DFT results

compound & symmetry & case & theory & remark & migration energy [eV] \\
\hline
zinc-blende GaP & F-43m & B migration by the interstitial mechanism, path: the lowest for long-range travel, charge -1 & r2SCAN & not checked against measurements & 0.89 \\